Simulation summary

Crystal; Functional; Remark; Result
elementary step CH3CH(CH3)CH2CH(CH3)CH3* + * → CH3CH(CH3)CH2C(CH3)CH3* + H* on Ru(10-11); rev-vdW-DF2; this method missed its lab check; "activation energy from the adsorbed reactant 0.68 eV; transition-state energy relative to the gas-phase reactant -0.11 eV"
cyclo[CH2CH2CH2CH2CH2CH]* + * → cyclo[CH2CH2CH2CH2CHCH]* + H* over Mo(111); optB88-vdW//rev-vdW-DF2; the same calculation in rev-vdW-DF2 missed its lab check; activation energy from the adsorbed reactant 0.45 eV